CCSD(T)//ωB97X-D3(BJ) run on gas-phase dissociative electron attachment e⁻ + InH2(SiMe3) → InH2⁻ + SiMe3 (remark: not checked against measurements) finished: 0 K thermochemical limit for the reaction = 1.28 eV